Computed values

| formula | case | functional | remark | lowest eigenvalue of the saddle-point elastic dipole tensor relative to the orientation-averaged ground state (positive for lattice expansion) [eV] | intermediate principal value of the saddle-point elastic dipole tensor relative to the orientation-averaged ground state (positive = expansive) [eV] | ΔP_max, largest principal elastic dipole of the transition state after subtracting the orientation-averaged ground-state dipole (positive for dilatation of the crystal) [eV] |
|---|---|---|---|---|---|---|
| cubic scandium sesquioxide | Ge interstitial migration, path: the lowest for long-range travel, charge 0 | DFT-HSE06 | not checked against measurements | -4.2 | 6.9 | 14.2 |